{"compound": "CV₂", "space_group": "P3̄m1", "system": "+1% uniaxial strain along [0001]", "method": "GFN1-xTB (tight binding)", "remark": "without LO-TO splitting", "highest phonon wavenumber at q = 0 (without LO–TO splitting) [cm^-1]": 422}
{"compound": "Al₂CoY", "space_group": "Cmcm", "method": "r2SCAN", "remark": "without LO-TO splitting", "highest phonon wavenumber at q = 0 (without LO–TO splitting) [cm^-1]": 357}
{"compound": "Br₂FLa", "space_group": "P6₃/mmc", "system": "+1.5% uniaxial strain along [11-20], other dimensions held", "method": "PBEsol+D3(BJ)", "remark": "doubtful: it relaxed to a cell whose proportions differ from the given one's by over 8%; without LO-TO splitting", "highest phonon wavenumber at q = 0 (without LO–TO splitting) [cm^-1]": 327}
{"compound": "In3Al3NP5", "space_group": "P3m1", "method": "CHGNet 0.3.0 (machine-learned potential)", "remark": "without LO-TO splitting", "highest phonon wavenumber at q = 0 (without LO–TO splitting) [cm^-1]": 358}
{"compound": "PtZn₃", "space_group": "P6₃/mmc", "method": "PBEsol", "remark": "without LO-TO splitting", "highest phonon wavenumber at q = 0 (without LO–TO splitting) [cm^-1]": 212}
{"compound": "S₅SeTaTi₂", "space_group": "P3m1", "method": "rVV10", "remark": "without LO-TO splitting", "highest phonon wavenumber at q = 0 (without LO–TO splitting) [cm^-1]": 376}
{"compound": "Fe₃Si₂W", "space_group": "P4/mmm", "method": "r2SCAN", "remark": "without LO-TO splitting", "highest phonon wavenumber at q = 0 (without LO–TO splitting) [cm^-1]": 471}
{"compound": "CdP₂Si chalcopyrite", "method": "PBEsol", "remark": "without LO-TO splitting", "highest phonon wavenumber at q = 0 (without LO–TO splitting) [cm^-1]": 476}
{"compound": "Au₂Cd₃Ir", "space_group": "P4/mmm", "method": "PBEsol", "remark": "without LO-TO splitting", "highest phonon wavenumber at q = 0 (without LO–TO splitting) [cm^-1]": 179}
{"compound": "CaSn₂", "space_group": "P3̄m1", "system": "+4.5% uniaxial strain along [11-20], other dimensions held", "method": "optPBE-vdW", "remark": "without LO-TO splitting", "highest phonon wavenumber at q = 0 (without LO–TO splitting) [cm^-1]": 147}
{"compound": "BaZrF6", "space_group": "Fm-3m", "method": "LDA", "remark": "without LO-TO splitting", "highest phonon wavenumber at q = 0 (without LO–TO splitting) [cm^-1]": 630}
{"compound": "ordered Ga₀.₈Al₀.₂P₀.₈As₀.₂", "space_group": "I4̄m2", "method": "GFN1-xTB (tight binding)", "remark": "without LO-TO splitting", "highest phonon wavenumber at q = 0 (without LO–TO splitting) [cm^-1]": 390}